First-principles data

PET-OMat-S (machine-learned potential) predicts that ordered Sn0.125Ge0.875Se [#8] (remark: doubtful: it includes the strain energy of another functional's geometry) has an energy of mixing ΔE_mix (reference states: SnSe and GeSe, both in space group Pnma) of 2.657 meV/atom.